Formula  Symmetry  System  Theory  Remark  Mean electron effective mass [m_e]
YPdP  F-43m, #216  -  PBEsol  doubtful  0.40
K2HOCl  P21/m, #11  -  PBEsol+D3(BJ)  -  0.46
InGa5P5Sb  P3m1, #156  -  HSE06  -  0.19
BaAlGaB2O7  R3, #146  -  PBEsol+D3(BJ)  -  0.57
Sr2Na2AsPO8  Amm2, #38  -  r2SCAN  -  0.49
CsLiSeO4  F-43m, #216  -  WC  -  0.71
magnesite (MgCO3)  -  -1.5% (0001) biaxial strain  PBEsol  -  1.18
MgMoO4  C2/c, #15  -  PBEsol  doubtful  4.62
Mg4CdZnO6  P2/m, #10  -  PBEsol+D3(BJ)  -  0.29
LaLuTa2O8  C2, #5  -  LDA  doubtful  1.34
Na2H2I3Br  Fmm2, #42  -  r2SCAN  -  0.30
ordered Be2ZnS1.5Se1.5  P3m1, #156  -  r2SCAN+SOC  -  0.43
LiZrRhSn  F-43m, #216  -  r2SCAN  -  2.63
SrAu2SiS3Se  P1, #1  -  LDA  -  0.28
Pb3Zn2Te5  R3m, #160  -  optB88-vdW  -  0.16
BeMg3SeTe3  Cm  -  PBEsol  -  0.22